RaCu2O4 [I41/a]
functional: r2SCAN meta-GGA
Cu–O nearest-neighbor distance: 1.84 Å
Ra–O nearest-neighbor distance: 2.77 Å

Y2AlSi2 [P4/mbm]
functional: r2SCAN meta-GGA
V<sub>zz</sub> at the Y nucleus: 4.04 ×10²¹ V/m²
asymmetry parameter η of the Y EFG tensor: 0.72
V<sub>zz</sub> at the Al nucleus: -1.10 ×10²¹ V/m²
asymmetry parameter η of the Al EFG tensor: 0.00
absolute value of the nuclear quadrupole coupling constant of aluminum: 3.91 MHz
highest-frequency Al NQR line: 1.17 MHz

Pt3Ge4 [R-3m]
functional: r2SCAN meta-GGA
Pt 5d PDOS at E<sub>F</sub> (states/eV/Pt atom): 0.20
Ge 4s PDOS at E<sub>F</sub> (states/eV/Ge atom): 0.057
Ge 4p PDOS at E<sub>F</sub> (states/eV/Ge atom): 0.26

orthorhombic CeCu₂Al₅ [Immm]
functional: r2SCAN meta-GGA
Ce 5d electron count per atom (filled states): 2.3
centre of gravity of the occupied Ce 5d states with respect to the Fermi energy: -2.51 eV
Ce 4f electron count per atom (filled states): 1.2
centre of gravity of the occupied Ce 4f states with respect to the Fermi energy: -0.46 eV
Cu 3d electron count per atom (filled states): 9.7
centre of gravity of the occupied Cu 3d states with respect to the Fermi energy: -4.34 eV

Y<sub>2</sub>ScIn<sub>3</sub> intermetallic [P4/mmm, tetragonal]
functional: r2SCAN meta-GGA
In 5p electron count per atom (filled states): 2.3
centre of gravity of the occupied In 5p states with respect to the Fermi energy: -2.46 eV

Au<sub>2</sub>InGeTe<sub>4</sub> [I-4, tetragonal]
functional: r2SCAN+rVV10
electronic density of states N(E<sub>F</sub>) with SO coupling: 0.46 per eV per atom

C<sub>6</sub>H<sub>9</sub>BrN<sub>2</sub>O<sub>6</sub>P<sub>2</sub> [P-1, triclinic]
functional: r2SCAN+rVV10 shifted to the HSE06 gap
n (λ = 589 nm, E nearly ⊥ bc): 1.57
refractive index (589 nm, 23° from c): 1.74
principal refractive index at 589 nm (37° from b): 1.95

Y<sub>3</sub>ScPd<sub>4</sub> intermetallic [Pmmm, orthorhombic]
functional: r2SCAN meta-GGA
interband contribution to ε<sub>2</sub> at 3 eV: 4.7
interband contribution to ε<sub>2</sub> at 5 eV: 9.5